DFT results

formula; space group; system; theory; remark; result
reaction Al(CH3CH(CH2)CH3)3* + TiCpCl3* → Al(CH3CH(CH2)CH3)3Cl* + TiCpCl2* on Al-terminated γ-TiAl(110); -; -; harmonic transition-state theory on rev-vdW-DF2; "this method missed its lab check on barriers; the program warned about an electronic state; only an estimate, as no saddle converged"; log10 of the backward rate constant in site⁻¹ s⁻¹ at 300 °C and unit coverages -0.5
3-atom nickel nucleus on the clean TiN(100) surface; -; lowest flat-lying form; r2SCAN+rVV10; -; "shortest Ni-Ni distance in the cluster 2.31 angstrom; shortest adsorbate–N(surface) distance 1.80 angstrom; cluster charge by Bader (QTAIM) partitioning -0.42 e; cluster net spin magnetic moment from Hirshfeld analysis 0.0 μB; adhesion energy relative to the free cluster frozen in its supported geometry (positive = bound) 6.22 eV"
otherwise clean Si(001)-2×1 with an in-plane strain of −3.0%; -; reaction H* + H* → H2(g) (recombinative desorption) at neighbouring atoms of two dimers in one row (Si-H and Si-H), 2.22 nm² cell; HSE06-D3(BJ)//r2SCAN+rVV10; "not checked against measurements; a state with two lone dangling bonds may have a lower, spin-polarized form"; "reaction energy with products at infinite separation 1.72 eV; reaction energy to the adsorbed products, before desorption 1.61 eV; ΔE_des of the gaseous product 0.11 eV"
amorphous SiO2 surface with an OH density of 4.1 nm⁻²; -; "reaction [C4H9O3P]H* + HfCl4 → [C4H9O3P]HfCl3* + HCl at a full inhibitor layer of butylphosphonic acid (bound by BuPO3H2 + OH* → PC4H10O3* + H2O; 3.4 per nm²), 1.45 nm² cell"; r2SCAN+rVV10; "an unconfirmed saddle; one patch of a glass that a learned potential made; the slab has a lower form"; "reacting H-Cl distance at the transition state 1.43 angstrom; reacting Hf-O distance at the transition state 2.22 angstrom; reacting O-H distance at the transition state 1.37 angstrom; reacting Hf-Cl distance at the transition state 2.72 angstrom"
AlH(CH3)(ads) → Al(CH3)(ads) + H(ads) on NiAl(110) with mixed Al/Ni termination; -; -; optB88-vdW//rev-vdW-DF2; the same calculation in rev-vdW-DF2 missed its lab check; forward activation barrier from the adsorbed reactant 0.10 eV
the gas-phase dissociation B(SH)3 → B(SH)2 + SH; -; -; B2GP-PLYP-D3(BJ)//ωB97X-D3(BJ); not checked against measurements; BDE(0 K) 4.25 eV
Al3Ti intermetallic; I4/mmm; free-standing 0.64 nm thick (001) film, D022 structure, 3 atomic layers, both faces Al-terminated, 300 K, current along [010]; r²SCAN; not checked against measurements; "width-normalized ballistic conductance 5.21 G₀/nm; ballistic conductance per unit area 0.629 ×10¹⁵ S/m²; conductance per unit cross section relative to bulk in the ballistic limit 1.14; σ/σ_bulk in the constant relaxation time approximation with τ = τ_bulk 1.07"
the reaction SiH3I* → SiH3* + I* on Si-terminated IrSi(011) (axes b < a < c); -; -; harmonic transition-state theory on RPBE//rev-vdW-DF2; "the saddle has no imaginary mode on a rigid slab; it probably has a faster way to split; the saddle is mainly another motion than the bond's breaking; the reactant is unbound in this method, so this means little"; "log10(kf/s⁻¹) at 200 °C 11.6; log10(kf/s⁻¹) at 300 °C 11.7; log10(kf/s⁻¹) at 400 °C 11.8"
Mo(PF3)6/β-Mo2N(001) (mixed Mo/N termination); -; -; detailed balance with unit sticking on optB88-vdW//rev-vdW-DF2; the same calculation in rev-vdW-DF2 missed its lab check on binding energies; "log10(k_des/s⁻¹) at 200 °C 10.0; log10(k_des/s⁻¹) at 300 °C 11.3; log10(k_des/s⁻¹) at 400 °C 12.2"
bare Ru(0001); -; "reaction TiCl4 → TiCl4* (between the inhibitors) at a full inhibitor layer of butanethiol (bound by BuSH → C4H9S* + ½ H2; 5.7 per nm²), less one molecule per cell,, 1.57 nm² cell, gas at 10 Pa"; transition-state theory on r2SCAN+rVV10; "not checked against measurements; each molecule is taken to wait as the bound ion; from a constrained structure, not a true saddle; the adsorbed precursor is ionized, so this holds only at about one per cell; the inhibitors move aside, over an unknown barrier; the top may be a constrained point on the way into the layer; with estimated vibrations"; "log10(r_net / s⁻¹) per site at 150 °C, competing reactions neglected 2.1; log10(r_net / s⁻¹) per site at 250 °C, competing reactions neglected 1.8; log10(r_net / s⁻¹) per site at 350 °C, competing reactions neglected 1.5"
free-standing (111) slab of monoclinic (P21/c) ZrO2 with 5 cation layers; -; with 1 HF taken up on each face per 49 Å² cell; r2SCAN+rVV10; "the same calculation in HSE06 missed its lab check; sensitive to the arrangement of H; the k-mesh can miss a band edge"; depth of the bulk valence band maximum below the average of the two surface vacuum levels 7.65 eV
the reaction Hf(cyclo[CCHCHCHCH])* → Hf* + cyclo[CCHCHCHCH]* on Hf/N-terminated HfN(100); -; -; harmonic transition-state theory on RPBE//rev-vdW-DF2; "the program warned about an electronic state; DFT didn't follow the whole path"; "log10(kf/s⁻¹) at 200 °C -12.3; log10(kf/s⁻¹) at 300 °C -7.9; log10(kf/s⁻¹) at 400 °C -4.8; log10 of the backward rate constant in site⁻¹ s⁻¹ at 300 °C and unit coverages 7.3"